DFT results

Calculations on a defect pair of C incorporated on the O sublattice and C incorporated on the O sublattice in sapphire (Al₂O₃) (charge +1, C1 symmetry, atom: one of the defect's two C, with 1 C and 3 Al as neighbours) with DFT (r2SCAN) yield a largest wavenumber from the one-atom partial Hessian (rest of the lattice frozen) of 1098 cm^-1, a single-atom vibrational frequency along the axis of intermediate stiffness with all other atoms frozen of 627 cm^-1 and an Einstein-oscillator wavenumber ν̃_E for one atom vibrating along its axis of smallest force constant in an otherwise rigid lattice of 540 cm^-1. With r2SCAN ΔSCF on r2SCAN+rVV10 geometries, we obtain for a surface Mg atom (bonded to 5 O, and to O of the adsorbate; 0.1 Å above the adsorbate-free surface's top heavy atom) beside intact adsorbed iPrOH on clean (100)-oriented MgO surface (coverage 0.71 per nm²) a Mg 2p3/2 relative binding energy (substrate line set to zero) of 0.54 eV, a Mg 2p3/2 XPS shift due to initial-state effects, measured from the substrate's own peak of 0.33 eV and a Mg 2p3/2 core-level shift from the substrate line (final-state part only) of 0.21 eV. Calculations on a defect pair of N incorporated on the O sublattice and Ga incorporated on the Hf sublattice in ordered Hf₀.₅Zr₀.₅O₂ [Pc] (polar orthorhombic phase, Hf and Zr in alternate (001) planes, charge +3, at a 3-fold site of O, C1 symmetry, local vibrational mode: the highest of 2 found about its light atoms) with RPBE at r2SCAN's lattice (remark: its lab check passed, but had no case like this; further local modes may be missing) yield a harmonic vibrational frequency of 1163 cm^-1. With LDA on r2SCAN+rVV10 geometries, we obtain for a substrate-free Hf₀.₅Zr₀.₅O₂ film with a thickness of 6 cation layers, cut parallel to the (001) plane of the polar Pca21 crystal (polar axis c, Hf and Zr in alternate planes, 1×2 cell, with 2 × (OH⁻ added on the positive face and H⁺ added on the negative face), doped with 1 Y for Hf and 1 interstitial H per 53 Å² cell, dopants in the outermost cation layer at the polarization's negative face) (remark: the same calculation in r2SCAN+rVV10 missed its lab check) an E_seg (vs. film center, negative = favorable) of -1.495 eV per Y.